[r2SCAN meta-GGA] As3BaLa3S [P2/m, No. 10]: ρ_calc = 5.51 g/cm3, energy above the convex hull of competing phases = 11 meV atom⁻¹, cohesive energy per atom = 5.15 eV per atom
[r2SCAN meta-GGA] LiNa2O4V [I-4, No. 82]: ρ_calc = 2.70 g/cm3, cohesive energy per atom = 4.87 eV per atom